NbRuIrCu in #47 by PET-OMAD-S (machine-learned potential) → B0 245 GPa
Ba4AgAu2Bi in #160, R3m order with 75% unlike pairs by PET-OMat-S (machine-learned potential) → B0 24 GPa